First-principles data

polar orthorhombic (Pca21) HfO2 with Eu on 18.8% of the cation sites and compensating vacancies on 4.69% of the O sites, stress-free, one quasi-random Hf26Eu6O61 cell, single domain, axis 1 the long one and 3 along the polarization as counted from fluorite | r²SCAN+rVV10 (remark: not checked against measurements; the polar phase is strongly distorted; a more distorted form of the stress-free polar phase is lower) | piezoelectric constant e<sub>31</sub> 0.27 C/m² | piezoelectric constant e<sub>32</sub> -0.50 C/m² | piezoelectric constant e<sub>15</sub> 0.25 C/m² | piezoelectric constant e<sub>24</sub> 0.62 C/m²
amorphous InZnO_x (In/Zn = 5/1), In atom (bonded to 6 O at 2.11 to 2.49 Å), defect-free, melt-quenched sample 5 | r²SCAN with semicore states (remark: such values missed their lab check, which had only other elements; a learned potential made the glass) | C_Q(¹¹⁵In) 219 MHz